Computed values

r²SCAN+rVV10 gives cation-anion co-doped HfO$_2$ (Y on 6.25% of metal sites, F on 3.12% of anion sites) in the antipolar orthorhombic Pbca phase (no applied stress, one SQS realization with cell contents Hf$_{30}$Y$_2$O$_{62}$F$_2$) an effective coordination number around Y of 7.0, an average bond distance of Y to its bonded neighbors of 2.248 Å, an effective coordination number around Hf of 6.8, an average bond distance of Hf to its bonded neighbors of 2.135 Å, an effective coordination number around O of 3.4 and an average bond distance of O to its bonded neighbors of 2.136 Å.
hybrid DFT (HSE06) predicts that V_O–N complex near the a-Al$_2$O$_3$/a-SiO$_2$ interface (at a depth of 0.6 Å in amorphous Al$_2$O$_3$ from interface 1) (remark: one site in one model; includes a wider rearrangement of the stack; not checked against measurements) has a binding energy with respect to atomic N (positive = exothermic binding) at E$_F$ = E$_C$ of amorphous Al$_2$O$_3$ of 6.92 eV.
RPBE//r²SCAN+rVV10 predicts that the reaction Ru(EtCp)2 → C14H17Ru* + H* (dissociative adsorption) on bare Ru(0001) (1.01 nm² cell) (remark: r2SCAN+rVV10 missed its lab check on barriers; crowded by its periodic images) has a surface reaction barrier from the adsorbed reactant, E$_{act}$ of 1.11 eV, a saddle-point energy relative to the separated reactants of 1.89 eV, an E$_a$,rev of 0.68 eV and an overall reaction barrier, maximum energy rise from any state to a subsequent state of 1.89 eV.
r²SCAN-D4//ωB97X-D3(BJ) predicts that AlCl3⁻ formation from gaseous AlCl3(OH2) by electron-induced dipolar dissociation with loss of H2O⁺ (remark: not checked against measurements) has a reaction threshold energy from thermochemistry at 0 K of 12.03 eV.
CCSD(T)//ωB97X-D3(BJ) gives gaseous H2SO4 (name: sulfuric acid) (remark: not checked against measurements) an adiabatic electron affinity (anion is a weakly bound complex of fragments) of 1.87 eV and a VDE (fragmented anion, loosely held together) of 3.98 eV.
DFT-PBEsol predicts that the polar Pca2₁ phase of Hf$_{0.5}$Zr$_{0.5}$O$_2$ doped with N on 3.12% of anion sites and compensated by vacancies on 1.56% of O sites (no applied stress, one SQS realization with cell contents Hf$_{16}$Zr$_{16}$O$_{61}$N$_2$) (remark: not checked against measurements) has a lattice parameter a of 5.238 Å, a cell length b of 5.036 Å and a lattice constant c of 5.074 Å.
rev-vdW-DF2 predicts that HN(CH3)2 adsorbed on Si-terminated CoSi2(111) has a change in zero-point energy upon adsorption of 0.08 eV, a total net Bader charge summed over the adsorbate atoms of -0.01 e, a work-function difference between the surface with and without the adsorbate, one adsorbate per 1.12 nm² of -1.19 eV and a highest harmonic wavenumber of the adsorbate of 3285 1/cm.
HSE06 on r²SCAN geometries gives an O atom (bonded to 2 In and 1 Ga; to 2 In, 1 Ga and 1 Zn without the defect; 2.63 Å from the defect) at an O vacancy (charge 0; the missing O was bonded to 2 Ga and 1 Zn; nearest metals In at 2.1 Å, Zn at 2.1 Å, Ga at 2.2 Å, Ga at 2.9 Å and In at 3.2 Å) in amorphous InGaZnO4 (remark: such values missed their lab check; a learned potential made the glass) a C_Q(¹⁷O) of 4.36 MHz.
DFT-PBEsol gives brookite-type TiO$_2$ with 2 B on the Ti sublattice and 1 vacancy on the O sublattice per 16 formula units (most stable configuration found, fully relaxed cell) (remark: the same calculation in r2SCAN+rVV10 missed its lab check; these methods wrongly put other TiO2 phases below rutile; the brookite cell's phonons weren't tested) a total energy referenced to the rutile polymorph of -21.3 meV per formula unit.
ωB97M-V/C-PCM//B3LYP-D4 gives the aqueous oxidation of the Si-Sb bond of SiH2(OH)-SbH2 (a cluster model of antimony-doped silicon) by peracetic acid (with 3 extra water molecules treated explicitly, 1 mol L⁻¹ etchant, oxidation via a multistep mechanism) (remark: this method missed its lab check; in ωB97M-V/SMD it lies below a neighboring minimum, so is no barrier from that side) a Gibbs free energy of the second transition state (H transfer) relative to the separated reactants at 25 °C of -203.8 kJ/mol.
r²SCAN ΔSCF gives an O atom (neighbours Ga at 1.93 Å (which has 5 O), Zn at 2.00 Å (5 O), Zn at 2.01 Å (4 O), Zn at 2.06 Å (4 O)) in amorphous Ga-Zn mixed oxide with a molar Ga-to-Zn ratio of 1:1 (no defects, quench #2) (remark: not checked against measurements; a learned potential made the glass) an O 1s binding energy relative to the average for oxygen in the defect-free film of -0.22 eV.
DFT-PBEsol predicts that the Σ3 (441)/(225)[1-10] asymmetric tilt grain boundary in CsCl-type IrAl (remark: not checked against measurements) has a γ$_{GB}$ of 1.410 J/m².
rev-vdW-DF2 gives NCCN_ads on rhodium (111) (remark: this method missed its lab check) a formation energy relative to NH$_3$(g), CH$_4$(g) and H$_2$(g) of 5.08 eV.
RPA+rSE@PBEsol//r²SCAN+rVV10 predicts that AlCl3/wz-ZnO(10-10) (clean) (coverage 0.75 × 10¹⁴ cm⁻², molecular state) (remark: not checked against measurements; counts from the monomer, though the vapour can be largely dimers) has an adsorption energy E$_{ads}$ (negative = exothermic) of -3.58 eV.
PBEsol ΔSCF on r²SCAN+rVV10 geometries gives a surface O atom (bonded to H, and to Si of the adsorbate; 1.8 Å above the adsorbate-free surface's top heavy atom) beside reacted SiH3Cl (split into ClSi (on Ir and O), 2 × H (on Ir) and OH (with O from the slab, with no bond to the surface)) on Ir(111) surface with a 1/4 ML (2×2) oxygen overlayer in fcc hollow sites (0.98 nm⁻² coverage) (remark: its lab check passed, but had no case like this; other products may be lower) an O 1s core-level binding energy relative to E$_F$ (calibrated against one experimental peak) of 531.35 eV.
RPBE ΔSCF on r²SCAN+rVV10 geometries predicts that an O atom (in CO; bonded to C) of the adsorbed product of the step Ru(dmbd)(CO)3 → Ru(dmbd)(CO)2* + CO* (dmbd = 2,3-dimethylbutadiene) on bare TiN(100) (coverage 0.86 per nm²) (remark: its lab check passed, but had no case like this; the product may have lower forms) has an O 1s core-level binding energy relative to E$_F$ (calibrated against one experimental peak) of 532.89 eV.
ωB97M-V//ωB97X-D3(BJ) gives the gas-phase dissociation TiCl(NMe2) → TiCl + NMe2 (remark: not checked against measurements) a dissociation energy at 0 K of 3.49 eV.
HSE06//r²SCAN+rVV10 predicts that the clean InP(110) surface after uptake of 16.3 F atoms/nm² (simulation cell with a 1.47 nm² cross-section parallel to the surface) (remark: a rebuilt layer, which a real surface needn't reach; r2SCAN+rVV10 missed its lab check on level shifts) has a vacuum level shift relative to the unmodified surface, referenced to the electrostatic potential deep in the slab of 0.63 eV.
r²SCAN+rVV10 gives a free-standing (011) film of 8 cation layers cut from polar orthorhombic (Pca21) HfO2 (polar axis c, with 5 H2O taken up on each face per 37 Å² cell) (remark: not checked against measurements) a mean bond length in cation plane 7 from the P+ surface of 2.120 Å and a mean bond length in cation plane 8 from the P+ surface of 2.115 Å.
scalar-relativistic CCSD(T) predicts that an isolated neutral Br–Ba atom pair (lowest electronic state found, head-on collision, vs. center-of-mass energy) (remark: not checked against measurements; a point of its curve is missing; less sure, as one determinant describes the pair poorly) has a minimum interatomic separation R$_{min}$ in a collision at 1000 eV of 0.692 Å.
RPBE//rev-vdW-DF2 predicts that Al(Me-amd)Cl2 adsorbed on Al-terminated θ-CuAl2(001) (Me-amd: N,N'-dimethylacetamidinate) (remark: the same calculation in rev-vdW-DF2 missed its lab check) has an E$_{ads}$ (negative if bound) of -0.13 eV and an E$_{form}$ (ref. Al(s), CH$_4$(g), NH$_3$(g), HCl(g), H$_2$(g)) of 1.88 eV.
r²SCAN+rVV10 predicts that pseudomorphic W/Au(100) (2 atomic layers) (remark: a stack has a lower form in a 2×2 cell) has a surface work function of 4.72 eV, a shortest bond from the contact layer to a substrate Au atom of 2.84 Å, a first-layer Bader charge per atom of 0.48 e, an abs(m$_s$) per atom in the topmost layer, Hirshfeld partitioning of 0.00 μ_B and a top-layer d-band center, ε$_d$ − E$_F$ of 0.01 eV.
ωB97X-D3(BJ) gives the reactant complex of the gas-phase ligand exchange Ni(CH2CHCH2)Cp + AlI3 → NiCpI + Al(CH2CHCH2)I2 (singlet) an entropy with respect to the infinitely separated reactants (298 K, 1 bar) of -169.9 J/(mol K) and an overall charge on the first reactant's atoms by Hirshfeld (stockholder) partitioning of 0.30 e.
r²SCAN+rVV10//rev-vdW-DF2 predicts that the reaction Si2H6* → SiH3SiH2* + H* on Si-terminated tetragonal MoSi2(112) precovered with 4.0 N(CH3)2 per nm² (1.24 nm² cell) (remark: the same calculation in rev-vdW-DF2 missed its lab check on clean surfaces' barriers; the barrier may be too high, as the path starts above the reactants' lowest state; the saddle is mainly another motion than the bond's breaking; it binds differently on the clean surface) has an E$_{TS}$(covered) − E$_{TS}$(clean), both relative to the gas phase of 0.59 eV.